Relaxed structures from a DFT study of these cases:
- the reaction Zr* + F* + iPrOH(g) → Zr(OiPr)* + HF(g) at the added Zr atom (originally bonded to 6 F) on β-ZrF4(100) with one added ZrF4 unit
- the reaction Zr(OiPr)* + 3 F* → ZrF3(OiPr)(g) at the added Zr atom (originally bonded to 6 F) on β-ZrF4(100) with one added ZrF4 unit
- the reaction Zr* + 4 F* → ZrF4(g) at the added Zr atom (originally bonded to 6 F) on β-ZrF4(100) with one added ZrF4 unit
- the reaction Zr* + 4 F* + iPrOH(g) → ZrF3(OiPr)(g) + HF(g) at the added Zr atom (originally bonded to 6 F) on β-ZrF4(100) with one added ZrF4 unit
- the etch reaction ZrF4(s) + iPrOH(g) → ZrF3(OiPr)(g) + HF(g) of bulk ZrF4 (C2/c)
- the added Zr atom (originally bonded to 6 F) carrying 1 OiPr (the surface has 1 F fewer) on β-ZrF4(100) with one added ZrF4 unit

They can include metastable forms and reference structures, such as a clean host or a free molecule. Learned potentials proposed many of the starting structures, and made any amorphous part.

A slab (C3F131H7OZr33), relaxed in r2SCAN+rVV10 with the first 54 atoms held:
175
Lattice="12.5928 0 0 3.1541 12.1914 0 0 0 35" pbc="T T F"
F 8.293 0.229 6.013
F 3.203 1.425 6
F 3.574 6.325 6.014
F 11.076 7.521 6
F 10.513 4.226 6.604
F 6.764 6.041 6.618
F 5.794 10.322 6.604
F 14.638 12.137 6.617
F 1.495 4.386 6.896
F 9.369 10.482 6.896
F 5.878 0.895 7.079
F 13.751 6.991 7.079
F 4.005 3.724 7.285
F 11.879 9.819 7.285
Zr 4.113 1.719 7.613
Zr 2.83 5.574 7.57
Zr 11.987 7.815 7.613
Zr 10.704 11.67 7.57
F 10.845 2.102 8.087
F 6.126 8.197 8.088
F 8.74 5.354 8.188
F 4.021 11.45 8.188
F 11.486 5.972 8.32
F 6.767 12.068 8.32
F 4.787 5.819 8.4
F 12.66 11.915 8.4
Zr 11.532 0.152 8.48
Zr 10.416 4.125 8.471
Zr 6.812 6.248 8.48
Zr 5.697 10.221 8.471
F 7.436 0.999 9.049
F 2.662 2.151 9
F 2.717 7.094 9.049
F 10.536 8.247 9.001
F 0.376 1.393 9.327
F 5.309 2.244 9.284
F 8.855 3.015 9.265
F 12.305 3.808 9.312
F 6.688 4.335 9.289
F 8.249 7.488 9.327
F 13.182 8.34 9.285
F 4.135 9.111 9.265
F 7.586 9.904 9.312
F 14.561 10.431 9.289
F 2.225 4.56 9.396
F 10.1 10.656 9.396
F 10.72 0.757 10.428
Zr 7.088 2.545 10.386
Zr 1.327 2.974 10.4
F 10.132 5.055 10.414
F 6.001 6.853 10.428
Zr 2.369 8.641 10.386
Zr 9.201 9.069 10.4
F 5.413 11.15 10.414
F 14.054 7.057 11.429
F 11.033 9.436 11.395
F 6.19 0.98 11.451
F 1.844 1.197 11.456
F 8.64 1.622 11.488
F 3.098 3.366 11.492
F 8.04 4.023 11.467
F 9.71 7.303 11.457
F 3.922 7.736 11.509
F 7.546 8.556 11.548
F 3.324 10.138 11.473
F 8.675 10.729 11.546
F 12.289 2.456 11.566
F 5.622 3.5 11.554
F 13.41 4.637 11.555
F 13.522 9.575 11.579
F 12.232 0.098 12.346
Zr 9.381 5.382 12.332
F 7.488 6.166 12.296
Zr 10.609 1.464 12.367
F 10.303 3.482 12.37
Zr 5.89 7.559 12.368
F 5.584 9.597 12.42
Zr 4.673 11.487 12.35
F 5.088 5.703 12.82
F 11.389 5.683 12.776
F 6.68 11.814 12.765
F 13.01 11.779 12.784
F 10.602 11.352 12.961
Zr 12.141 9.924 13.117
F 4.63 1.797 13.189
Zr 4.303 3.81 13.177
F 2.684 5.183 13.214
Zr 13.393 5.993 13.172
F 12.437 7.892 13.201
Zr 8.698 12.095 13.172
F 2.219 7.455 13.83
F 10.389 9.038 13.792
F 9.347 6.711 13.948
F 1.499 0.61 13.992
F 9.29 1.797 13.976
F 2.621 2.8 13.975
F 13.051 4.018 14.03
F 8.658 4.32 14.015
F 7.146 7.888 14.017
F 4.639 7.951 14.047
F 8.35 10.229 14.048
F 6.913 1.223 14.069
F 11.798 1.833 14.089
F 6.264 3.628 14.054
F 3.868 10.407 14.067
F 13.971 9.764 14.156
Zr 0.978 2.309 15.129
F 4.183 4.442 15.132
F 12.888 6.244 15.114
Zr 8.891 8.4 15.083
Zr 3.048 8.798 15.111
F 11.837 10.837 15.068
F 4.894 0.245 15.157
Zr 7.85 2.754 15.155
F 10.787 7.663 15.742
F 9.628 3.134 16.145
F 3.527 6.915 16.075
F 7.258 9.178 16.117
F 0.22 0.685 16.249
F 2.659 1.439 16.217
F 1.916 3.821 16.231
F 14.034 8.199 16.231
F 8.27 0.928 16.257
F 6.125 2.305 16.322
F 9.712 9.944 16.268
F 7.504 4.387 16.43
F 15.039 10.425 16.425
F 12.169 3.068 16.491
F 8.37 6.946 16.458
F 4.619 9.167 16.479
Zr 11.183 11.181 17.015
Zr 4.541 1.193 17.06
Zr 3.35 5.113 17.053
Zr 12.356 7.24 17.117
F 12.168 9.416 17.092
F 5.427 5.478 17.152
F 6.829 11.487 17.203
F 11.464 5.405 17.267
F 14.073 5.932 17.372
F 4.052 3.173 17.474
F 9.439 12.186 17.467
F 13.082 11.778 17.651
Zr 6.12 9.691 17.854
Zr 15.166 11.814 17.897
Zr 10.717 3.495 17.982
Zr 7.322 5.814 17.98
F 6.238 7.615 17.983
F 4.5 11.203 18.045
F 10.55 7.738 18.145
F 9.197 4.933 18.251
F 11.747 1.526 18.461
F 8.059 9.555 18.489
F 9.325 2.363 18.652
F 4.379 1.069 18.932
F 3.496 5.362 18.912
F 12.994 7.651 18.858
F 10.688 10.392 18.874
F 6.712 4.774 19.417
F 8.285 7.089 19.387
F 11.629 3.996 19.566
F 14.904 10.974 19.558
F 5.636 9.54 19.668
Zr 9.608 8.7 19.784
H 12.105 6.256 20.74
O 10.739 7.747 20.922
F 8.783 9.825 21.079
H 9.914 5.315 21.443
C 11.535 6.733 21.542
H 13.115 8.12 22.008
C 10.606 5.721 22.182
C 12.484 7.394 22.52
H 11.185 4.892 22.592
H 10.033 6.184 22.988
H 13.127 6.641 22.978
H 11.926 7.901 23.309

A slab (C3F131H7OZr33), relaxed in r2SCAN+rVV10 with the first 54 atoms held:
175
Lattice="12.5928 0 0 3.1541 12.1914 0 0 0 35" pbc="T T F"
F 8.293 0.229 6.013
F 3.203 1.425 6
F 3.574 6.325 6.014
F 11.076 7.521 6
F 10.513 4.226 6.604
F 6.764 6.041 6.618
F 5.794 10.322 6.604
F 14.638 12.137 6.617
F 1.495 4.386 6.896
F 9.369 10.482 6.896
F 5.878 0.895 7.079
F 13.751 6.991 7.079
F 4.005 3.724 7.285
F 11.879 9.819 7.285
Zr 4.113 1.719 7.613
Zr 2.83 5.574 7.57
Zr 11.987 7.815 7.613
Zr 10.704 11.67 7.57
F 10.845 2.102 8.087
F 6.126 8.197 8.088
F 8.74 5.354 8.188
F 4.021 11.45 8.188
F 11.486 5.972 8.32
F 6.767 12.068 8.32
F 4.787 5.819 8.4
F 12.66 11.915 8.4
Zr 11.532 0.152 8.48
Zr 10.416 4.125 8.471
Zr 6.812 6.248 8.48
Zr 5.697 10.221 8.471
F 7.436 0.999 9.049
F 2.662 2.151 9
F 2.717 7.094 9.049
F 10.536 8.247 9.001
F 0.376 1.393 9.327
F 5.309 2.244 9.284
F 8.855 3.015 9.265
F 12.305 3.808 9.312
F 6.688 4.335 9.289
F 8.249 7.488 9.327
F 13.182 8.34 9.285
F 4.135 9.111 9.265
F 7.586 9.904 9.312
F 14.561 10.431 9.289
F 2.225 4.56 9.396
F 10.1 10.656 9.396
F 10.72 0.757 10.428
Zr 7.088 2.545 10.386
Zr 1.327 2.974 10.4
F 10.132 5.055 10.414
F 6.001 6.853 10.428
Zr 2.369 8.641 10.386
Zr 9.201 9.069 10.4
F 5.413 11.15 10.414
F 14.053 7.054 11.427
F 11.032 9.433 11.397
F 6.184 0.982 11.453
F 1.845 1.198 11.456
F 8.638 1.621 11.487
F 3.101 3.369 11.491
F 8.04 4.023 11.467
F 9.71 7.302 11.456
F 3.921 7.736 11.509
F 7.546 8.555 11.549
F 3.324 10.139 11.473
F 8.673 10.729 11.543
F 12.29 2.455 11.566
F 5.621 3.499 11.555
F 13.412 4.636 11.558
F 13.523 9.574 11.58
F 12.233 0.098 12.344
Zr 9.381 5.382 12.332
F 7.488 6.165 12.296
Zr 10.609 1.465 12.366
F 10.303 3.481 12.366
Zr 5.89 7.559 12.368
F 5.585 9.597 12.421
Zr 4.673 11.487 12.35
F 5.088 5.703 12.822
F 11.389 5.682 12.777
F 6.68 11.816 12.765
F 13.011 11.779 12.78
F 10.601 11.352 12.952
Zr 12.142 9.926 13.119
F 4.63 1.797 13.203
Zr 4.303 3.809 13.177
F 2.685 5.186 13.22
Zr 13.394 5.995 13.171
F 12.436 7.892 13.197
Zr 8.699 12.094 13.172
F 2.218 7.462 13.825
F 10.398 9.04 13.805
F 9.346 6.716 13.944
F 1.498 0.608 13.993
F 9.292 1.797 13.976
F 2.61 2.801 13.964
F 13.045 4.025 14.036
F 8.664 4.322 14.014
F 7.142 7.885 14.019
F 4.64 7.953 14.046
F 8.349 10.22 14.041
F 6.916 1.219 14.069
F 11.799 1.833 14.089
F 6.27 3.628 14.051
F 3.865 10.406 14.065
F 13.964 9.764 14.165
Zr 0.977 2.311 15.128
F 4.184 4.426 15.134
F 12.892 6.254 15.116
Zr 8.889 8.401 15.084
Zr 3.05 8.798 15.111
F 11.831 10.856 15.061
F 4.905 0.231 15.161
Zr 7.851 2.753 15.155
F 10.776 7.651 15.749
F 9.629 3.139 16.141
F 3.528 6.902 16.063
F 7.256 9.181 16.12
F 2.671 1.439 16.206
F 1.916 3.817 16.232
F 14.05 8.196 16.24
F 0.23 0.689 16.255
F 8.27 0.933 16.263
F 6.121 2.303 16.319
F 9.709 9.944 16.269
F 7.499 4.385 16.426
F 15.044 10.431 16.423
F 12.168 3.069 16.492
F 8.362 6.947 16.459
F 4.617 9.161 16.483
Zr 11.184 11.181 17.012
Zr 4.543 1.19 17.062
Zr 3.35 5.109 17.054
F 5.425 5.474 17.15
Zr 12.361 7.238 17.111
F 12.166 9.412 17.058
F 6.83 11.485 17.211
F 11.466 5.405 17.267
F 14.072 5.926 17.376
F 4.05 3.171 17.481
F 9.442 12.184 17.475
F 13.085 11.773 17.651
Zr 6.119 9.688 17.858
Zr 15.168 11.817 17.899
Zr 10.715 3.498 17.983
Zr 7.317 5.811 17.978
F 6.23 7.612 17.983
F 4.499 11.197 18.046
F 9.192 4.934 18.242
F 10.563 7.738 18.155
F 11.748 1.53 18.463
F 8.059 9.545 18.498
F 9.322 2.36 18.64
F 13.008 7.68 18.839
F 4.379 1.069 18.934
F 3.499 5.37 18.912
F 10.711 10.379 18.868
F 6.71 4.774 19.418
F 8.277 7.088 19.382
F 11.594 4.014 19.58
F 14.91 10.99 19.566
F 5.64 9.54 19.674
Zr 9.612 8.687 19.781
H 13.047 6.588 20.988
O 10.631 7.698 20.993
F 8.824 9.873 21.047
H 10.806 5.787 21.651
C 11.135 6.783 21.971
C 12.648 6.839 21.969
H 12.991 7.839 22.239
H 13.039 6.129 22.699
H 9.435 7.101 23.266
C 10.524 7.129 23.314
H 10.833 8.13 23.621
H 10.856 6.416 24.069

A slab (C3F131H7OZr33), relaxed in r2SCAN+rVV10 with the first 54 atoms held:
175
Lattice="12.5928 0 0 3.1541 12.1914 0 0 0 35" pbc="T T F"
F 8.293 0.229 6.013
F 3.203 1.425 6
F 3.574 6.325 6.014
F 11.076 7.521 6
F 10.513 4.226 6.604
F 6.764 6.041 6.618
F 5.794 10.322 6.604
F 14.638 12.137 6.617
F 1.495 4.386 6.896
F 9.369 10.482 6.896
F 5.878 0.895 7.079
F 13.751 6.991 7.079
F 4.005 3.724 7.285
F 11.879 9.819 7.285
Zr 4.113 1.719 7.613
Zr 2.83 5.574 7.57
Zr 11.987 7.815 7.613
Zr 10.704 11.67 7.57
F 10.845 2.102 8.087
F 6.126 8.197 8.088
F 8.74 5.354 8.188
F 4.021 11.45 8.188
F 11.486 5.972 8.32
F 6.767 12.068 8.32
F 4.787 5.819 8.4
F 12.66 11.915 8.4
Zr 11.532 0.152 8.48
Zr 10.416 4.125 8.471
Zr 6.812 6.248 8.48
Zr 5.697 10.221 8.471
F 7.436 0.999 9.049
F 2.662 2.151 9
F 2.717 7.094 9.049
F 10.536 8.247 9.001
F 0.376 1.393 9.327
F 5.309 2.244 9.284
F 8.855 3.015 9.265
F 12.305 3.808 9.312
F 6.688 4.335 9.289
F 8.249 7.488 9.327
F 13.182 8.34 9.285
F 4.135 9.111 9.265
F 7.586 9.904 9.312
F 14.561 10.431 9.289
F 2.225 4.56 9.396
F 10.1 10.656 9.396
F 10.72 0.757 10.428
Zr 7.088 2.545 10.386
Zr 1.327 2.974 10.4
F 10.132 5.055 10.414
F 6.001 6.853 10.428
Zr 2.369 8.641 10.386
Zr 9.201 9.069 10.4
F 5.413 11.15 10.414
F 14.102 7.036 11.433
F 9.702 7.284 11.419
F 6.196 0.98 11.47
F 1.835 1.191 11.459
F 8.637 1.636 11.485
F 3.105 3.346 11.484
F 5.612 3.484 11.547
F 8.024 4.048 11.467
F 3.929 7.754 11.512
F 7.549 8.561 11.537
F 10.965 9.414 11.492
F 13.503 9.588 11.546
F 3.31 10.154 11.474
F 8.66 10.755 11.522
F 12.282 2.455 11.556
F 13.417 4.618 11.589
Zr 9.386 5.393 12.332
F 12.219 0.1 12.382
Zr 10.608 1.47 12.36
F 10.286 3.483 12.363
F 7.494 6.189 12.361
Zr 5.894 7.563 12.369
F 5.571 9.596 12.401
Zr 4.668 11.486 12.352
F 12.983 11.786 12.734
F 5.085 5.696 12.793
F 11.398 5.663 12.757
F 6.675 11.793 12.8
F 10.58 11.278 13.035
F 12.472 7.887 13.071
Zr 12.178 9.923 13.15
F 4.63 1.789 13.238
Zr 4.301 3.806 13.163
F 2.687 5.177 13.195
Zr 13.388 6.006 13.195
Zr 8.699 12.073 13.173
F 9.438 6.812 13.887
F 2.214 7.402 13.902
F 1.487 0.614 13.993
F 6.934 1.205 14.037
F 9.308 1.797 13.972
F 2.595 2.808 13.964
F 6.284 3.645 14.022
F 8.669 4.367 14.035
F 4.629 7.926 14.043
F 7.109 8.008 14.008
F 8.427 10.122 13.984
F 11.819 1.906 14.07
F 13.078 4.115 14.143
F 10.643 8.985 14.143
F 14.029 9.749 14.117
F 3.898 10.403 14.073
F 4.906 0.126 15.15
Zr 0.978 2.304 15.14
Zr 7.849 2.752 15.131
F 4.184 4.456 15.115
F 12.663 6.417 15.106
Zr 8.871 8.376 15.133
Zr 3.089 8.794 15.131
F 11.989 10.966 15.059
F 7.958 6.673 15.955
F 9.65 3.182 16.101
F 3.58 6.951 16.149
F 0.183 0.698 16.237
F 2.667 1.359 16.195
F 6.041 2.246 16.178
F 14.05 8.217 16.176
F 9.69 10.082 16.186
F 8.282 0.995 16.269
F 1.965 3.729 16.282
F 10.41 7.567 16.256
F 7.422 9.103 16.409
F 15.085 10.409 16.446
F 12.182 3.097 16.512
F 7.44 4.204 16.541
F 4.707 9.224 16.452
Zr 4.537 1.15 17.048
Zr 3.371 5.086 17.04
F 12.079 9.351 16.953
Zr 11.184 11.217 16.951
F 5.423 5.454 17.169
F 14.071 5.881 17.205
Zr 12.443 7.267 17.193
F 6.894 11.409 17.273
F 11.54 5.44 17.431
F 6.314 0.071 17.477
F 4.093 3.147 17.454
F 13.093 11.723 17.645
Zr 7.352 5.881 17.82
Zr 15.164 11.822 17.905
Zr 10.699 3.505 17.974
Zr 6.051 9.685 17.989
F 4.527 11.278 18.021
F 6.131 7.631 18.07
F 9.184 4.947 18.193
F 8.582 7.448 18.284
F 11.729 1.532 18.455
F 9.29 2.355 18.579
F 13.513 7.806 18.666
F 10.648 10.39 18.706
F 11.08 7.715 18.814
F 4.35 1.074 18.925
F 3.417 5.299 18.904
F 7.832 9.711 19.119
F 11.465 3.951 19.65
F 6.87 5.312 19.556
F 14.957 11.012 19.583
F 5.244 9.49 19.678
Zr 9.574 8.701 19.796
O 9.136 7.281 20.924
H 8.95 5.268 21.111
F 10.059 9.888 21.2
H 11.27 5.92 21.689
C 9.124 6.126 21.77
H 7.031 6.369 22.219
C 10.479 6.001 22.435
C 7.977 6.257 22.749
H 10.507 5.103 23.055
H 10.67 6.868 23.07
H 7.919 5.362 23.37
H 8.129 7.122 23.396

A slab (C3F131H7OZr33), relaxed in r2SCAN+rVV10 with the first 54 atoms held:
175
Lattice="12.5928 0 0 3.1541 12.1914 0 0 0 35" pbc="T T F"
F 8.293 0.229 6.013
F 3.203 1.425 6
F 3.574 6.325 6.014
F 11.076 7.521 6
F 10.513 4.226 6.604
F 6.764 6.041 6.618
F 5.794 10.322 6.604
F 14.638 12.137 6.617
F 1.495 4.386 6.896
F 9.369 10.482 6.896
F 5.878 0.895 7.079
F 13.751 6.991 7.079
F 4.005 3.724 7.285
F 11.879 9.819 7.285
Zr 4.113 1.719 7.613
Zr 2.83 5.574 7.57
Zr 11.987 7.815 7.613
Zr 10.704 11.67 7.57
F 10.845 2.102 8.087
F 6.126 8.197 8.088
F 8.74 5.354 8.188
F 4.021 11.45 8.188
F 11.486 5.972 8.32
F 6.767 12.068 8.32
F 4.787 5.819 8.4
F 12.66 11.915 8.4
Zr 11.532 0.152 8.48
Zr 10.416 4.125 8.471
Zr 6.812 6.248 8.48
Zr 5.697 10.221 8.471
F 7.436 0.999 9.049
F 2.662 2.151 9
F 2.717 7.094 9.049
F 10.536 8.247 9.001
F 0.376 1.393 9.327
F 5.309 2.244 9.284
F 8.855 3.015 9.265
F 12.305 3.808 9.312
F 6.688 4.335 9.289
F 8.249 7.488 9.327
F 13.182 8.34 9.285
F 4.135 9.111 9.265
F 7.586 9.904 9.312
F 14.561 10.431 9.289
F 2.225 4.56 9.396
F 10.1 10.656 9.396
F 10.72 0.757 10.428
Zr 7.088 2.545 10.386
Zr 1.327 2.974 10.4
F 10.132 5.055 10.414
F 6.001 6.853 10.428
Zr 2.369 8.641 10.386
Zr 9.201 9.069 10.4
F 5.413 11.15 10.414
F 14.057 7.04 11.41
F 9.715 7.29 11.42
F 6.218 0.989 11.493
F 1.835 1.194 11.456
F 8.65 1.634 11.473
F 3.091 3.351 11.499
F 5.602 3.502 11.531
F 8.034 4.027 11.483
F 3.921 7.745 11.511
F 7.556 8.566 11.546
F 10.975 9.419 11.485
F 13.487 9.563 11.546
F 3.306 10.145 11.489
F 8.673 10.769 11.509
F 12.284 2.46 11.562
F 13.409 4.635 11.552
Zr 9.386 5.408 12.344
F 7.492 6.174 12.306
Zr 4.67 11.488 12.345
F 12.225 0.1 12.368
Zr 10.607 1.472 12.356
F 10.297 3.494 12.387
Zr 5.907 7.564 12.379
F 5.576 9.597 12.399
F 12.976 11.786 12.718
F 5.087 5.703 12.812
F 11.397 5.686 12.784
F 6.67 11.812 12.772
Zr 12.162 9.923 13.145
F 10.584 11.292 13.05
F 4.65 1.788 13.216
Zr 4.313 3.801 13.16
F 2.686 5.165 13.215
Zr 13.402 5.991 13.161
F 12.473 7.887 13.188
Zr 8.687 12.054 13.19
F 2.236 7.448 13.783
F 9.379 6.831 13.898
F 8.357 10.111 13.927
F 1.498 0.629 13.989
F 9.273 1.798 13.95
F 2.65 2.792 14.006
F 6.303 3.625 13.995
F 13.064 4.007 14.016
F 8.664 4.381 14.045
F 7.128 7.918 14.023
F 4.637 7.956 14.047
F 14.07 9.806 14.04
F 6.909 1.166 14.108
F 11.788 1.851 14.086
F 10.571 9.025 14.092
F 3.932 10.427 14.095
Zr 0.976 2.314 15.117
Zr 7.849 2.759 15.115
F 4.223 4.459 15.11
F 12.892 6.225 15.117
Zr 3.04 8.809 15.057
F 12.072 10.95 15.082
F 4.817 0.163 15.162
Zr 8.861 8.41 15.213
F 9.679 10.363 15.94
F 3.44 6.935 16.038
F 10.674 7.446 15.981
F 9.658 3.179 16.075
F 8.032 6.7 16.104
F 13.915 8.265 16.053
F 7.13 9.29 16.1
F 12.75 0.688 16.211
F 6.05 2.265 16.189
F 1.934 3.835 16.216
F 8.326 1.003 16.272
F 2.624 1.409 16.271
F 15.011 10.406 16.418
F 12.194 3.076 16.491
F 7.434 4.217 16.519
F 4.556 9.134 16.497
Zr 11.165 11.254 16.919
Zr 3.376 5.121 17.011
F 11.897 9.353 17.017
Zr 4.535 1.198 17.056
F 5.424 5.598 17.054
Zr 12.446 7.235 17.129
F 9.033 8.553 17.346
F 4.086 3.198 17.426
F 11.611 5.377 17.363
F 14.109 5.945 17.385
F 6.937 11.463 17.378
F 6.337 0.131 17.516
F 13.056 11.675 17.718
Zr 10.697 3.519 17.938
Zr 7.313 5.799 17.89
Zr 5.999 9.714 17.856
F 4.526 11.313 17.907
Zr 15.139 11.825 17.853
F 6.375 7.672 17.993
F 9.237 5.051 18.081
F 11.624 1.528 18.393
F 9.22 2.474 18.581
F 13.376 7.989 18.62
F 10.959 7.479 18.74
F 10.52 10.413 18.76
F 4.396 1.178 18.942
F 3.559 5.358 18.87
F 7.675 9.729 19.172
F 6.675 4.712 19.288
F 8.302 6.989 19.408
Zr 9.473 8.683 19.383
F 5.035 9.342 19.441
F 11.491 3.938 19.608
F 15.058 11.122 19.594
O 9.847 8.985 21.193
H 12.203 10.101 21.744
H 10.104 11.572 21.797
H 12.134 8.464 22.419
C 10.253 9.528 22.452
C 11.765 9.484 22.531
H 8.599 10.917 22.47
C 9.685 10.928 22.573
H 9.816 8.877 23.217
H 12.1 9.87 23.495
H 9.936 11.355 23.544

A molecule (C3F3H7OZr), relaxed in r2SCAN+rVV10:
15
C3F3H7OZr
Zr 2.394 0.903 -0.06
F 2.581 1.954 1.527
F 3.852 -0.328 -0.202
F 2.361 2.051 -1.59
O 0.766 -0.065 0.024
C -0.502 -0.702 0.081
C -1.22 -0.499 -1.239
C -1.28 -0.155 1.263
H -0.311 -1.771 0.233
H -1.399 0.564 -1.41
H -0.626 -0.889 -2.066
H -2.181 -1.014 -1.232
H -0.723 -0.293 2.189
H -2.239 -0.667 1.356
H -1.471 0.911 1.126
